According to HSE06 (partly with r2SCAN force constants) + T-matrix, a Sb atom occupying a Si lattice site in zinc-blende Ge0.5Si0.5 (ordered model, charge +1) (remark: not checked against measurements; the real, disordered material conducts heat much less well) has a ν_res, lowest resonant scattering frequency of phonons, sharp or broad, from phase shifts of 2.4 THz.

According to HSE06 (partly with r2SCAN force constants) + T-matrix, a Mo atom occupying a C lattice site in β-carborundum (charge +2, Mo relaxed off the site) (remark: not checked against measurements; the defect's scattering is probably a little low; a charged defect's resonance can depend on the cell's size; from a small supercell, whose images affect the defect strongly) has a ν_res, lowest resonant scattering frequency of phonons, sharp or broad, from phase shifts of 3.6 THz.

According to PBEsol (partly with r2SCAN force constants) + T-matrix, a W atom occupying a B lattice site in boron nitride (BN) in F-43m, cubic (neutral, 1 unpaired electron) (remark: not checked against measurements; leaves out scattering by the defect's spin or reorientation; from a small supercell, whose images affect the defect strongly; the force constants are rough; sensitive to a small gap between the defect's levels) has a ν_res, lowest resonant scattering frequency of phonons, sharp or broad, from phase shifts of 3.5 THz.